DFT results

1. PuRu<sub>2</sub>Si<sub>2</sub> (Fmmm), +2.4% biaxial strain in the (001) plane: r2SCAN (remark: not the ground state; doubtful: the cell isn't fully relaxed) net magnetization 0.0 μB/atom
2. Sc<sub>5</sub>Bi<sub>4</sub>S (I4/mmm): BEEF-vdW density of states within about 0.2 eV of the Fermi energy 0.336 states/eV per atom